Computed values

BaGdO3 [#167] was studied in HSE06, where its spin polarization around the Fermi energy equals 99.99 % and its maximum local spin moment equals 6.791 μ_B.
The neutral Li vacancy (V_Li) in elpasolite-type K2LiFeF6 (simulation box of 40 atoms) was studied in r²SCAN, where its average outward displacement of the defect's nearest neighbors equals 0.103 angstrom and its greatest distance moved by any host atom equals 0.103 angstrom.
Within r²SCAN, Zr on the Hf site (Zr_Hf) (15-fold site) in Hf5Ge3 [#193] (sublattice concentration 1/20) is found to have an a-axis length of 7.961 angstrom, a cell parameter along the c axis of 5.539 angstrom, an average bond length at the dopant site (15 nearest neighbors) of 3.221 angstrom and a volumetric strain based on volume per atom of 0.236 %.
Within HSE12s, a (010)-oriented SrPdNiGa5 surface [#44] (slab thickness = 7.1 Å) is found to have a work function of 3.80 eV.
BaGe3TeSe3 [#8] was studied in r²SCAN, where its orientationally averaged effective hole mass (harmonic average) equals 0.628 m_0.
a (110)-oriented HfTiMoCo surface [#216] (slab thickness = 4.4 Å) was studied in HSE06, where its calculated E_gap equals 0.00 eV.
Within r2SCAN+rVV10, a (10-11)-oriented RuPt2Al4 surface [#166] (slab thickness = 10.8 Å) (remark: doubtful: it includes the strain energy of another functional's geometry) is found to have a γ_surf of 2.15 J m⁻².
Within r2SCAN+rVV10, the neutral H vacancy (V_H) (1-fold site) in Sr2PtH4 [#139] (35-site supercell, all Δμ = 0 relative to the elemental phases) is found to have a formation energy E_f of 1.69 eV.
BaSrCrO4 [#11] was studied in HSEsol, where its maximum local spin moment equals 1.594 μ_B.
Within r²SCAN, the neutral Sc vacancy (V_Sc) (site 1 of 2) in Sc2GaAl3N6 [#156] (simulation box of 48 atoms) is found to have an average outward displacement of the defect's nearest neighbors of 0.074 angstrom and a greatest distance moved by any host atom of 0.089 angstrom.
a (110)-oriented Sc3Rh2Ag surface [#123] (slab thickness = 4.5 Å) was studied in r²SCAN, where its work function equals 3.56 eV.
Within r2SCAN-L, the neutral Sb vacancy (V_Sb) in Ti6PdSb2 [#157] (27-site supercell, all Δμ = 0 relative to the elemental phases) (remark: doubtful: it includes the strain energy of another functional's geometry) is found to have a formation energy E_f of 3.82 eV.
Within r2SCAN+SOC, Pt on the Au site (Pt_Au) (5-fold site) in LaAu3In4 [#123] (sublattice concentration 1/12) is found to have a DOS within ~0.4 eV of EF of 0.415 states/eV per atom.
A neutral Y vacancy (next to 3 Si and 3 Te) in Y8Si3Te4Se [R-3m] (32-atom cell) was studied in HSE06, where its DOS within ~0.4 eV of EF equals 0.237 states/eV per atom.
A two-dimensional structure of PbFCl-type PbFI (2 layers thick) was studied in HSEsol, where its CBM depth below vacuum equals 4.22 eV.
A neutral native Te interstitial (Te_i) in BeZnSeTe [#25] (32-site supercell, all Δμ = 0 relative to the elemental phases) was studied in PET-OMat-S (machine-learned potential), where its formation energy E_f equals 2.55 eV.
Mo substituting for Fe (next to 3 Fe, 3 Ga and 6 Mn) in Mn5Fe5Ga2 [C2/m] (10% Mo) was studied in PBEsol (remark: doubtful), where its DOS within ~0.4 eV of EF equals 0.978 states/eV per atom, its spin polarization around the Fermi energy equals 7.80 %, its net spin magnetic moment per cell equals 14.45 μ_B and its maximum local spin moment equals 1.862 μ_B.
The (010) surface of K2VCl3F [Immm] (4.9 Å film) was studied in LDA+U (remark: not the ground state), where its total magnetic moment per atom equals 0.43 μB/atom.
Within r2SCAN+rVV10, V2ZnN [#194] is found to have a DOS within ~0.2 eV of EF of 0.654 states/eV per atom.
Y4Zn3Al [#166] was studied in r2SCAN+D3(BJ), where its mean atomic volume equals 22.5 Å3/atom.
Within PBEsol, Hf on the Zr site (Hf_Zr) in ZrTa3Nb4 [#123] (sublattice concentration 1/4) is found to have a DOS within ~0.4 eV of EF of 1.458 states/eV per atom.
The neutral Au vacancy (V_Au) in LaAu2Zn2 [#139] (25-site supercell, all Δμ = 0 relative to the elemental phases) was studied in PET-OMAD-S (machine-learned potential), where its formation energy E_f equals 1.44 eV.
A neutral Ca interstitial in Ca5Si2Bi [Fmmm] (32-atom cell, from the pure elements) was studied in LDA (remark: doubtful: it includes the strain energy of another functional's geometry), where its formation energy E_f equals 2.16 eV.
Within LDA, WMo3P6As2 [#8] (remark: doubtful: it includes the strain energy of another functional's geometry) is found to have an E_f of -0.51 eV atom⁻¹.
ZrRu2Ge2 [#139] was studied in HSE06, where its calculated E_gap equals 0.00 eV.
Within r²SCAN, the (100) surface of SrPd2InSi [P4/nmm] (6.5 Å film) is found to have a DOS within ~0.2 eV of EF of 0.481 states/eV per atom.
YAu2Ga2 [#129] was studied in PBEsol, where its calculated E_gap equals 0.00 eV.
Within HSE06, Cu substituting for Ni in Sr2NiSi3 [Pmm2] (1 in 4) is found to have a DOS within ~0.4 eV of EF of 0.245 states/eV per atom.
Experimentally, undoped GaAs (F-43m) has a band gap of 1.42 eV (300 K, bulk). Within HSE06, Ge on the As site (Ge_As) in GaAs [#136] (sublattice concentration 1/16) is found to have a calculated widest band gap in the vicinity of the Fermi level of 1.140 eV and a calculated highest occupied to lowest unoccupied eigenvalue gap of 0.000 eV.
Within LDA, a (100)-oriented In2GaAl2As5 surface [#5] (slab thickness = 18.5 Å) is found to have a CBM depth below vacuum of 3.85 eV.
a (001)-oriented Pd8Al surface [#139] (slab thickness = 3.9 Å) was studied in HSE06, where its calculated E_gap equals 0.00 eV.
S substituting for Te in Sc4CuTe [P21/m] (1 in 4) was studied in HSE06, where its substitution energy equals -0.51 eV.